Simulation summary

At the DFT (r2SCAN) level, TaPt(101) surface in P4/mmm (t_film = 9.2 Å) shows a γ_surf of 2.37 J/m².
At the EAM (force field) level, TiTa8(100) surface in I4/mmm (t_film = 14.7 Å) shows a γ_surf of 2.47 J/m².
According to BEEF-vdW, Fe4Ni(10-11) surface in R-3m (t_film = 4.2 Å) (remark: doubtful: it includes the strain energy of another functional's geometry) has a γ_surf of 2.23 J/m².
At the mBEEF level, Sr4Te3(11-20) surface in R-3m (t_film = 11.5 Å) (remark: doubtful: it includes the strain energy of another functional's geometry) shows a γ_surf of 0.54 J/m².
According to HISS, Ti8Ta6Al(0001) surface in R-3 (t_film = 11.2 Å) (remark: doubtful: it includes the strain energy of another functional's geometry) has a γ_surf of 2.22 J/m².
According to hybrid DFT (HSE06), Sc2Au2Zn3(100) surface in C2/m (t_film = 8.8 Å) (remark: doubtful: it includes the strain energy of another functional's geometry) has a γ_surf of 1.37 J/m².
According to DFT (r2SCAN), the (11-20) surface of MgZn3Se3Te in P3m1 (4.1 Å film) has a γ_surf of 0.31 J/m².
At the DFT (LDA) level, Ti3Ni(001) surface in Cmcm (t_film = 8.2 Å) (remark: doubtful: it includes the strain energy of another functional's geometry) shows a γ_surf of 2.31 J/m².
At the TM level, the (100) surface of Sc2AlSi2 in P4/mbm (19.6 Å film) (remark: doubtful: it includes the strain energy of another functional's geometry) shows a γ_surf of 1.79 J/m².
According to hybrid DFT (HSE06), the (001) surface of SrNbO3 in Pnma (5.7 Å film) (remark: doubtful: it includes the strain energy of another functional's geometry) has a γ_surf of 1.17 J/m².
At the r2SCAN+SOC level, Au4Sn2Bi3(001) surface in C2/m (t_film = 8.1 Å) (remark: doubtful: it includes the strain energy of another functional's geometry) shows a γ_surf of 0.31 J/m².
At the MACE-MPA-0 (machine-learned potential) level, the (110) surface of HfZrGa2 in I41md (8.1 Å film) shows a γ_surf of 1.56 J/m².
According to hybrid DFT (HSE06), BaMn2Bi2(100) surface in I4/mmm (t_film = 9.1 Å) (remark: not the ground state; doubtful: it includes the strain energy of another functional's geometry) has a γ_surf of 0.73 J/m².
At the DFT (PBEsol) level, WNi2(10-10) surface in P6/mmm (t_film = 14.0 Å) shows a γ_surf of 3.04 J/m².
At the MACE-MPA-0 (machine-learned potential) level, the (010) surface of ScWN3 in P21/m (3.5 Å film) shows a γ_surf of 1.08 J/m².
According to DFT (r2SCAN), SrCu2Si2(100) surface in I4/mmm (t_film = 6.2 Å) has a γ_surf of 1.19 J/m².